ordered Mg₀.₅Hg₀.₅S (#115) was studied in r2SCAN+rVV10, where its shear elastic modulus equals 16 GPa and its modulus of elasticity in tension equals 45 GPa.
Within r2SCAN+rVV10, Cu₃PTe₄ (#121) is found to have a shear elastic modulus of 26 GPa and a modulus of elasticity in tension of 68 GPa.
inverse perovskite Ba₃SiO was studied in r²SCAN, where its shear elastic modulus equals 22 GPa and its modulus of elasticity in tension equals 56 GPa.
Within r2SCAN+rVV10, AgMgGaSe3 (Cm) is found to have a shear elastic modulus of 15 GPa and a modulus of elasticity in tension of 42 GPa.
Within r²SCAN, Sr₃Au₄Al₄ (#71) is found to have a shear elastic modulus of 30 GPa and a modulus of elasticity in tension of 79 GPa.
Bi₂Sb₂Te₃ (#166) was studied in r2SCAN+rVV10, where its shear elastic modulus equals 22 GPa and its modulus of elasticity in tension equals 53 GPa.
Within r²SCAN, FeAs2 (Pnnm) is found to have a shear elastic modulus of 127 GPa and a modulus of elasticity in tension of 297 GPa.
Co₅Ni₇ (#65) was studied in r²SCAN, where its shear elastic modulus equals 105 GPa and its modulus of elasticity in tension equals 272 GPa.